First-principles data

According to r2SCAN meta-GGA, PdCd<sub>2</sub>In (F-43m) has an atomic volume of 19.2 Å³/atom.
At the r2SCAN+rVV10 level, P2-NaCoO<sub>2</sub> (P6<sub>3</sub>/mmc) shows a shear elastic modulus of 98 GPa and an elastic modulus (E) of 246 GPa.
According to Boltzmann equation in r2SCAN, MnTaO<sub>4</sub> (P-1) (remark: without scattering by spins) has a lattice thermal conductivity anisotropy ratio κ<sub>max</sub>/κ<sub>min</sub> at 300 K (BTE, r2SCAN) of 2.11, a smallest eigenvalue of the κ<sub>L</sub> tensor at 300 K (r2SCAN-BTE) of 5.13 W m-1 K-1 and an orientationally averaged κ<sub>lat</sub> at 300 K from r2SCAN of 8.18 W m-1 K-1.
According to r2SCAN meta-GGA, TiCr<sub>2</sub> (Fd-3m) has a λ<sub>ep</sub>⟨(ħω)²⟩ in r²SCAN, including any correction for spin–orbit coupling of 221 meV² and an ω<sub>ln</sub> of 28.0 meV.
At the r2SCAN meta-GGA level, Ho<sub>2</sub>Tm<sub>2</sub>Ir<sub>3</sub> (R-3m) (remark: 4f moments left out) shows a magnetic moment of 0.00 μ_B/atom.
At the r2SCAN meta-GGA level, La<sub>2</sub>PdAs<sub>2</sub> (P6<sub>3</sub>/mmc) shows a calculated bandgap of 0.00 eV.
According to MPB, on r2SCAN with the gap of HSE06, Ba5Nb4O15 (P-3m1) has a smallest distance between the centers of two waveguides for 450 nm light of 657 nm.
At the r2SCAN meta-GGA level, MgTeO<sub>4</sub> (Pbcn) shows a r2SCAN-BTE phonon thermal conductivity at 300 K, maximised over all directions of 10.30 W m-1 K-1.
According to r2SCAN+rVV10, Ag<sub>3</sub>Cu<sub>3</sub>P<sub>2</sub>S<sub>8</sub> (P1) has a ρ<sub>calc</sub> of 4.57 g/cm^3, an energy above the lowest-energy combination of other phases of 6 meV/atom and an E<sub>coh</sub> of 3.66 eV per atom.
At the r2SCAN meta-GGA level, WMo<sub>3</sub> (Fm-3m) shows an energy width of the hyperbolic regime of 0.00 eV, a metric chroma (C*) of 3, a CIE 1976 lightness (L*) of 80.2, an a* value of 2, a CIELAB b* of -2 and a lowest of the three principal plasma energies of 7.39 eV.
At the HSE06 hybrid DFT level, SbPO<sub>4</sub> (P2<sub>1</sub>/m) shows a calculated smallest valence-to-conduction band separation at the same k-point of 5.82 eV.
According to r2SCAN meta-GGA, Na2Mg3Mo4O16 (P1) has an atomic volume of 14.3 Å³/atom.